compound	case	method	remark	maximum of the proposed path's energy profile (separately adsorbed products set to zero) [eV]
surface reaction O2(a) → 2 O(a) on ruthenium (0001) precovered with 1.3 hfac per square nanometre	1.59 nm² cell, hfac: hexafluoroacetylacetonate	r2SCAN+rVV10//rev-vdW-DF2	the same calculation in rev-vdW-DF2 missed its lab check on clean surfaces' barriers; no saddle was found on the path	4.34